Calculated properties

formula	system	functional	remark	result
fluorine interstitial defect in amorphous In-Ga-Zn oxide of metal composition In:Ga:Zn = 2:1:2	fluoride when the charge is -1, with F bonds of 2.12 Å to In, 2.39 Å to Zn and 2.48 Å to a second In, Fermi level at the CB minimum, μ_F taken from ½F2	HSE	a learned potential made the glass; not checked against measurements; one site in one model	formation energy in charge state -1 -3.29 eV
SiI2CH3* on Cu(111)	-	rev-vdW-DF2	this method missed its lab check; some starts fell apart, so it may be short-lived	E_form using CH4, SiH4, HI and H2 gases as references -1.64 eV
N_O in low-density a-InGaZnO4 (5.53 g/cm³)	O site, original bond lengths 1.88 Å (Ga) and 1.96, 2.03, 2.12 Å (Zn), Fermi energy at the CBM, relative to ½N2 and ½O2	HSE	a learned potential made the glass; not checked against measurements, and a related check on crystals missed; one site in one model	formation energy in charge state -1 3.49 eV
Mo(CH2CHCH2) adsorbed on Mo(111)	-	optB88-vdW//rev-vdW-DF2	the same calculation in rev-vdW-DF2 missed its lab check	E_f [reference phases: Mo(s), CH4(g), H2(g)] 1.54 eV
Al(CH3)3Cl* on Rh(211)	-	rev-vdW-DF2	this method missed its lab check; a pose with a barely broken bond is lower; some starts fell apart, so it may be short-lived	formation energy referenced to solid Al and gas-phase CH4, HCl and H2 -0.64 eV
CH2NCH on the Al-terminated (001) surface of θ-phase CuAl2	-	r2SCAN+rVV10//rev-vdW-DF2	the same calculation in rev-vdW-DF2 missed its lab check	formation energy E_f with respect to gaseous CH4, NH3 and H2 2.30 eV
CH3N adsorbed on Si-terminated ZrSi2(021) (axes c < a < b)	-	r2SCAN+rVV10//rev-vdW-DF2	the same calculation in rev-vdW-DF2 missed its lab check	formation energy E_f with respect to gaseous CH4, NH3 and H2 0.03 eV
O vacancy near the interface of amorphous HfO2 on one-layer WSe2	4-coordinate site (bonded to Hf) in a-HfO2, 3.5 Å away from interface 2, electron chemical potential at the single-layer WSe2 VBM, O2 molecules as reservoir	r2SCAN+rVV10	one site in one model; not checked against measurements	defect formation energy in charge state 0 6.34 eV
a-InGaZnO (In:Ga:Zn = 2:1:1) with one O atom replaced by N	O site initially coordinated by four In (2.10, 2.17, 2.19, 2.38 Å), Fermi level at the CBM, chemical potentials from ½N2 and ½O2	HISS	a learned potential made the glass; not checked against measurements, and a related check on crystals missed; one site in one model	formation energy in charge state -1 3.41 eV
CH3C(C)C(CH2)CH2 on the Al-terminated (100) surface of RuAl	-	r2SCAN+rVV10//rev-vdW-DF2	the same calculation in rev-vdW-DF2 missed its lab check	formation energy with CH4(g) and H2(g) as reference states 6.95 eV
dmap adsorbed on Ni/Si-terminated NiSi(111) precovered with 10.4 O per nm²	1.16 nm² cell, dmap: 1-dimethylamino-2-propoxide	r2SCAN+rVV10//rev-vdW-DF2	the same calculation in rev-vdW-DF2 missed its lab check on clean surfaces; the surface itself rearranges; the layer rearranges into a lower form than its reference; the layer has a lower arrangement that the search missed; the search may have missed a lower arrangement of the layer; may include a further rebuilding of the surface	E_form using CH4, H2O, NH3 and H2 gases as references 1.96 eV; adsorption energy penalty vs. the clean surface (positive = weaker binding) -0.74 eV
oxygen interstitial defect in amorphous In-Ga-Zn oxide of metal composition In:Ga:Zn = 3:2:1	site where it relaxes to a peroxide ion in the 0 charge state, one O coordinated to In at 2.10 and 2.12 Å, the other to Zn at 2.18 Å and In at 2.21 Å, Fermi level at the CBM, relative to ½O2	r²SCAN	a learned potential made the glass; not checked against measurements, and a related check on crystals missed; one site in one model	formation energy in charge state 0 0.75 eV; formation energy in charge state -2 -0.78 eV
Ga replacing Al near the interface of an amorphous Al2O3 layer on amorphous InGaZn4O7	0.9 Å into the amorphous Al2O3 from interface 1, at a site bonded to 4 O, Fermi level at the VBM of amorphous InGaZn4O7, against α-Ga and fcc Al	r²SCAN	one site in one model; not checked against measurements	defect formation energy in charge state 0 2.94 eV
AlCpCl adsorbed on Al/Ni-terminated NiAl(110)	-	rev-vdW-DF2	this method missed its lab check	formation energy referenced to solid Al and gas-phase CH4, HCl and H2 3.28 eV
substitutional F on the O site in amorphous In-Zn-O (In:Zn = 5:1)	O site initially coordinated by four In (2.08, 2.17, 2.28, 2.29 Å), Fermi level at the CBM, chemical potentials from ½F2 and ½O2	r²SCAN	a learned potential made the glass; not checked against measurements; one site in one model	formation energy in charge state +1 -1.71 eV
F on O's site in amorphous In-Ga-Zn oxide (In:Ga:Zn = 1:2:1)	at an O site originally bonded to Ga at 1.86 Å, In at 2.06 Å, In at 2.16 Å, Fermi level at the conduction band minimum, against ½F2 and ½O2	HISS	a learned potential made the glass; not checked against measurements; one site in one model; may include the glass's own relaxation	formation energy in charge state +1 -0.14 eV
AlCl3F adsorbed at the Al-terminated γ-TiAl(110) surface	-	r2SCAN+rVV10//rev-vdW-DF2	the same calculation in rev-vdW-DF2 missed its lab check; the slab's lower magnetic state isn't used	formation energy referenced to solid Al and gas-phase HCl, HF and H2 -6.86 eV
O vacancy near the amorphous Al2O3/amorphous SiO2 interface	depth 4.1 Å from interface 2 into amorphous Al2O3, site bonded to 3 Al, EF at VBM(a-Al2O3), relative to gas-phase O2 molecules	HSE	one site in one model; includes a wider rearrangement of the stack; the carrier is trapped on other atoms nearby; not checked against measurements	defect formation energy in charge state +1 2.19 eV
Mo(OH) on the Si-terminated (110) surface of Mo5Si3	-	r2SCAN+rVV10//rev-vdW-DF2	the same calculation in rev-vdW-DF2 missed its lab check	E_f [reference phases: Mo(s), H2O(g), H2(g)] -0.16 eV
CHC(ads) on PtSi(011) (b < a < c setting) with outermost Si layer	-	rev-vdW-DF2	this method missed its lab check	formation energy with CH4(g) and H2(g) as reference states 3.52 eV
O vacancy near the amorphous HfO2/amorphous InGa3Zn2O8 interface	distance to interface 2 = 4.2 Å, in a-HfO2, Hf coordination number 3, EF − E_VBM(a-InGa3Zn2O8) = 0, μ from the O2 molecule	r²SCAN	one site in one model; not converged with the cell's size; a lower structure may be missing; not checked against measurements	defect formation energy in charge state +2 0.46 eV
CH2CH/MoSi2(10-11) (hexagonal phase, Si termination)	-	RPBE//rev-vdW-DF2	the same calculation in rev-vdW-DF2 missed its lab check	formation energy with CH4(g) and H2(g) as reference states 2.28 eV
O-vacancy defect near the SiO2–4H-SiC(11-20) interface	3.0 Å into the amorphous SiO2 from interface 2, at a site bonded to 2 Si, Fermi level at the VBM of 4H-SiC, against O2 molecules	r²SCAN	one site in one model; not checked against measurements	defect formation energy in charge state +2 6.48 eV; defect formation energy in charge state +1 6.62 eV; defect formation energy in charge state 0 5.84 eV
a-InGaZnO (In:Ga:Zn = 2:2:1) with one O atom replaced by F	½F2 and ½O2 reservoirs, electron chemical potential at the CBM, O site with Ga/Zn/In bonds of 1.83/1.99/2.18 Å in the defect-free cell	HSE	a learned potential made the glass; not checked against measurements; one site in one model	formation energy in charge state +1 -1.34 eV; formation energy in charge state -1 0.60 eV